First-principles data

At the ωB97M-V/SMD//B3LYP-D4 with 12 explicit outer waters level, the [Ti(C4H3O5)(OH)3]²⁻ anion in water (octahedral, singlet, ligand bound by 1 alcohol O and 2 carboxyl O; ligand, in any protonation state: L-malate) shows a total intrinsic atomic orbital charge on the outer waters of -0.52 e. At the ωB97M-V/SMD//B3LYP-D4 with 12 explicit outer waters level, Sc(C5H7O2)(OH)(H2O)3⁺ (aq) (octahedral, singlet, ligand bound by 2 carbonyl O; ligand, in any protonation state: acetylacetonate) shows a total intrinsic atomic orbital charge on the outer waters of 0.28 e. According to ωB97M-V/SMD//B3LYP-D4 with 12 explicit outer waters, La(SO4)(H2O)8⁺ (aq) (capped square antiprismatic, singlet, ligand bound by 1 sulfuryl O; ligand, in any protonation state: sulfate) has a total intrinsic atomic orbital charge on the outer waters of 0.30 e. According to ωB97M-V/SMD//B3LYP-D4 with 12 explicit outer waters, aqueous [Ti(C2H3O3)(OH)(H2O)4]²⁺ (octahedral, singlet, ligand bound by 1 alcohol O, protonated at carboxyl O; ligand, in any protonation state: glycolate) has a total intrinsic atomic orbital charge on the outer waters of 0.79 e. According to ωB97M-V/SMD//B3LYP-D4 with 12 explicit outer waters, Ru(C2H8N2)(OH)(H2O)3⁺ (aq) (octahedral, singlet, ligand bound by 2 amine N; ligand, in any protonation state: ethylenediamine) has a total intrinsic atomic orbital charge on the outer waters of 0.00 e. According to ωB97M-V/SMD//B3LYP-D4 with 12 explicit outer waters, [La(C2O4)(OH)(H2O)5] dissolved in water (dodecahedral, singlet, ligand bound by 2 carboxyl O; ligand, in any protonation state: oxalate) has a total intrinsic atomic orbital charge on the outer waters of 0.00 e. At the ωB97M-V/SMD//B3LYP-D4 with 12 explicit outer waters level, the [Zn(C10H8N2)(H2O)4]2+ cation in aqueous media (octahedral, singlet, ligand bound by 2 ring N; ligand, in any protonation state: 2,2′-bipyridine) shows a total intrinsic atomic orbital charge on the outer waters of 0.46 e.